DFT results

formula  symmetry  theory  result  expt.
tetragonal AlK<sub>2</sub>H<sub>4</sub>F  #123  r2SCAN shifted to the HSE06 gap  refractive index at 589 nm (across c) 1.61; refractive index at 589 nm (along c) 1.53  -
orthorhombic CdCuCsF<sub>6</sub>  #74  r2SCAN shifted to the HSE06 gap  refractive index at 589 nm (along a) 1.80; refractive index at 589 nm (along b) 1.66; refractive index at 589 nm (along c) 1.68  -
C13H14O5  P21  r2SCAN+rVV10 shifted to the HSE06 gap  refractive index at 589 nm (along b) 1.67; refractive index at 589 nm (at 35° from c) 1.67; refractive index at 589 nm (at 41° from a) 1.72  -
Mn2AlCr3Se8  R-3m  r2SCAN shifted to the HSE06 gap  refractive index at 589 nm (across c) 3.62; refractive index at 589 nm (along c) 3.63  -
orthorhombic Ba<sub>2</sub>CO<sub>3</sub>F<sub>2</sub>  #60  r2SCAN shifted to the HSE06 gap  refractive index at 589 nm (along a) 1.66; refractive index at 589 nm (along b) 1.66; refractive index at 589 nm (along c) 1.58  -
orthorhombic Al<sub>2</sub>Sr<sub>3</sub>N<sub>4</sub>  #52  r2SCAN shifted to the HSE06 gap  refractive index at 589 nm (along a) 2.29; refractive index at 589 nm (along b) 2.28; refractive index at 589 nm (along c) 2.28  -
triclinic C₆H₇AuN₄  P1̄  r2SCAN+rVV10 shifted to the HSE06 gap  refractive index at 589 nm (at 12° from b) 1.62; refractive index at 589 nm (at 35° from a) 1.79; refractive index at 589 nm (at 44° from c) 1.99  -
Sn(IO3)4  P-1  r2SCAN+rVV10 shifted to the HSE06 gap  refractive index at 589 nm (at 36° from a) 2.01; refractive index at 589 nm (at 45° from c) 2.12; refractive index at 589 nm (at 24° from b) 2.18  -
monoclinic MnAgRbCl<sub>6</sub>  #5  r2SCAN+U+rVV10 shifted to the HSE06 gap  refractive index at 589 nm (at 19° from a) 1.49; refractive index at 589 nm (at 25° from c) 2.05; refractive index at 589 nm (along b) 2.13  -
trigonal UGaTlCl<sub>6</sub>  #163  r2SCAN+U shifted to the HSE06 gap  refractive index at 589 nm (across c) 1.87; refractive index at 589 nm (along c) 1.81  -
monoclinic MnPO<sub>4</sub> (manganese(III) phosphate)  #15  r2SCAN+U shifted to the HSE06 gap  refractive index at 589 nm (nearly perpendicular to the ab plane) 1.68; refractive index at 589 nm (at 7° from a) 1.88; refractive index at 589 nm (along b) 1.88  MnPO4 (purpurite, Pnma): refractive index 1.85 (single crystal, at 589 nm, least principal value)
monoclinic SrBaSiSe<sub>4</sub>  #11  r2SCAN+rVV10 shifted to the HSE06 gap  refractive index at 589 nm (nearly perpendicular to the bc plane) 2.39; refractive index at 589 nm (along b) 2.40; refractive index at 589 nm (at 7° from c) 2.44  -